DFT results

PET-MAD-S 1.6 (machine-learned potential) predicts that ordered Cd0.5Zn0.5Te in P3m1 has a cell volume per atom of 31.8 Å³ per atom.

r2SCAN predicts that BaFe2TiO6 in R3 (ε_[0001] = +1%, uniaxial) has a cell volume per atom of 11.8 Å³ per atom.

PBE gives NbTa2O6 in P-3m1 (biaxially strained by -2.4% in the (0001) plane) a cell parameter a of 3.540 Å, a c-axis length of 8.564 Å, a mass per unit volume of 9.843 g/cm^3, an average nearest-neighbor distance of 2.111 Å, a smallest first-neighbour distance of tantalum of 2.055 Å and a maximum first-shell bond length around tantalum of 2.193 Å.

PBEsol predicts that Hf2ZrTiS8 in P-42m has a mass per unit volume of 5.398 g/cm^3, an average nearest-neighbor distance of 2.446 Å, a cell parameter a of 6.120 Å, a c-axis length of 6.181 Å and a mean first-shell distance ⟨R⟩ for the S site of 2.488 Å.

PBE+D3(BJ) gives chalcopyrite zinc germanium diarsenide in I-42d a calculated VBM–CBM gap of 0.20 eV. In the lab, ZnGeAs2 (I-42d) shows a band gap of 1.15 eV.

WC gives NaNSe2 in Imm2 (remark: doubtful: it includes the strain energy of another functional's geometry) a ΔHf of 0.23 eV per atom.

SCAN predicts that HfZr3CN3 in P3m1 has a D(E) averaged from about 0.2 eV below to about 0.2 eV above EF of 0.254 states/eV per atom.

PBE0@PBE predicts that Ga2SeS in R3m has a calculated VBM–CBM gap of 2.45 eV.